Q: What does ωB97M-V/SMD//B3LYP-D4 with no outer waters give for [Hf(C9H6NO)(OH)3(H2O)] dissolved in water (distorted octahedral, singlet, ligand bound by 1 phenolic O and 1 ring N; ligand, in any protonation state: 8-hydroxyquinolinate)?
A: The intrinsic atomic orbital charge on Hf is 1.69 e, the intrinsic atomic orbital charge on the 8-hydroxyquinolinate ligand is -0.42 e, the mean intrinsic atomic orbital charge per hydroxide ligand is -0.48 e, the intrinsic atomic orbital charge on the water ligand is 0.17 e and the intrinsic atomic orbital charge on the most positive H is 0.438 e.